Formula & Symmetry & System & Functional & Substitution energy [eV] \\
\hline
Sn$_{3}$ZnAg$_{4}$Sr$_{2}$ & C222 & europium-for-strontium substitution, 1 in 6 & DFT (r2SCAN) & -0.08 \\